Calculated properties

## CeCo2Si2 (I4/mmm, no. 139)
PBE results
density: 6.88 g/cm³
energy relative to competing phases: -46 meV atom⁻¹
cohesive energy per atom: 5.47 eV per atom
DOS(EF): 1.26 per eV per atom